First-principles data

monoclinic chromium difluoride (CrF2) (space group P2_1/c, No. 14), (010) facet, thickness t = 4.6 Å
functional: PBEsol+U
largest atomic spin magnetic moment: 3.731 μ_B

rhombohedral sodium thiochromite (NaCrS2) (space group R-3m, No. 166), (0001) biaxial strain, ε∥ = -3%
functional: PBE+U
largest atomic spin magnetic moment: 3.167 μ_B
experiment: unstrained NaCrS2 (R-3m): ordered moment = 2.48 μB (for Cr, powder neutron diffraction)

monoclinic TiSe2O6 (space group P2_1/c, No. 14), tantalum-for-titanium substitution (TaTi), substituted fraction x = 1/4
functional: DFT (PBE)
largest atomic spin magnetic moment: 0.252 μ_B

Ga2Al2PAs3 (space group P1), neutral As vacancy (site 3 of 3), 32-atom cell
functional: r2SCAN meta-GGA
largest atomic spin magnetic moment: 0.092 μ_B

rhombohedral Li2NbOsO6 (space group R-3, No. 148)
functional: DFT (PBEsol)
remark: doubtful
largest atomic spin magnetic moment: 1.202 μ_B

hexagonal Fe2Se3O9 (space group P6_3/m, No. 176)
functional: PBE+U
remark: not the ground state
largest atomic spin magnetic moment: 4.205 μ_B

orthorhombic CeLaTe6 (space group Amm2, No. 38), 2D sheet, 1-layer
functional: r2SCAN meta-GGA
largest atomic spin magnetic moment: 0.850 μ_B

tetragonal ordered Mg0.5Zn0.5Ni2O4 (space group I-4, No. 82)
functional: rSCAN
largest atomic spin magnetic moment: 0.857 μ_B